[PBEsol] LiCaGaF6 [P312]: formation enthalpy = -3.19 eV per atom
[PBEsol] ZnGaBi [F-43m]: formation enthalpy = 0.10 eV per atom
[PBEsol] La2Cu3Pd3Al [P1]: formation enthalpy = -0.49 eV per atom
[r2SCAN] HfTi2Mo9 [Immm]: formation enthalpy = -0.11 eV per atom
[r²SCAN+D3(BJ)] Bi4STe5 [Cm]: formation enthalpy = -0.28 eV per atom
[HSE06] CsAsH [C2/m]: formation enthalpy = -0.35 eV per atom
[LDA] TaWCr2 [P4/mmm] (remark: doubtful: it includes the strain energy of another functional's geometry): formation enthalpy = 0.00 eV per atom
[MACE-MPA-0 (machine-learned potential)] Bi3SbSe6 [P21/m]: formation enthalpy = -0.36 eV per atom
[r2SCAN] Zr3CuN [Cmcm]: formation enthalpy = -0.96 eV per atom
[PBEsol] NaRuBi2O6 [P21/c] (remark: not the ground state): formation enthalpy = -1.27 eV per atom
[r2SCAN] GaAlSTeSe [P1]: formation enthalpy = -0.77 eV per atom
[PET-OMat-S (machine-learned potential)] Mg2Pt5P2 [P4/mmm]: formation enthalpy = -0.69 eV per atom